First-principles data

SiO$_{2}$(amorphous)/HfO$_{2}$(largely crystalline) with a layer of 75% Nb–25% Mo mixed oxide by r2SCAN with HSE06's opening (remark: a learned potential made the glass) -> calculated VBM-to-CBM gap of the slab 3.637 eV